{"formula": "hydrogenated amorphous silicon nitride (a-SiN:H, 20 at.% H, Si44N62H26 supercell)", "case": "reaction Si-N + H2S → Si-SH + H-N of one molecule with one Si-N bond, at one 1.75 Å bond picked as typical, with the attacked Si bonded to 4 N, and the leaving N to 3 Si at angles of 112° and 124° to the bond", "xc": "PBE0-D3(BJ) on r²SCAN+rVV10 geometries", "remark": "the same calculation in r2SCAN+rVV10 missed its lab check on reaction energies; the glass is a bond-switching model; other bonds change too; the attacked bond doesn't fully break", "reaction energy (from the free gas and the empty glass, negative if favourable) [eV]": 4.88}
{"formula": "the reaction C2H4* + O* → CH2CH* + OH* on W(110)", "xc": "r²SCAN+rVV10//rev-vdW-DF2", "remark": "not checked against measurements", "reaction energy (each species adsorbed separately) [eV]": 0.66}